RPA@r2SCAN predicts that ScGe2SbSe2S3 [Cm] has an enthalpy of formation of -0.70 eV/atom. PBEsol+D3(BJ) predicts that Li2TlGaTe4 [I-4] (+2% [001] uniaxial strain) has a strain energy of 0.704 meV per atom and an axial stress under uniaxial loading (tensile positive) of 0.401 GPa. PBEsol predicts that W2N [P6_3/mmc] (-0.8% (0001) biaxial strain) has a cell volume per atom of 11.8 Å³ per atom. PBEsol predicts that Hf2NbRh6Zn3 [Immm] (-2.25% [010] uniaxial strain) has a lowest zone-centre optic mode frequency (negative when imaginary) of 65.14 1/cm.